Simulation summary

PBE gives CdZn4S4Te (space group R3m) a cell volume per atom of 23.1 Å³/atom. SevenNet-0 (machine-learned potential) predicts that Pb2TiSnO6 (space group I4mm) has a cell volume per atom of 13.4 Å³/atom.